First-principles data

α-germanium, substitutional C dopant paired with a substitutional N dopant (C_Ge–N_Ge), at the experimental lattice parameters, charge state -3
functional: r2SCAN
remark: such values missed their lab check; one k-point can split like atoms by about 0.3 eV
Ge 2p binding energy shift from the defect-free crystal in the initial-state approximation, for one atom 4.5 Å from the defect centre (lower value of 2 site types at this distance): -0.75 eV
average initial-state Ge 2p core-level shift (CLS, binding-energy scale) from pristine bulk for 2 atoms in the shell 4.5 Å from the defect center, higher in value of the shell's 2 environments: -0.40 eV
Ge 2p binding energy shift relative to defect-free bulk in the initial-state approximation (single atom 5.4 Å from the defect centre): -0.71 eV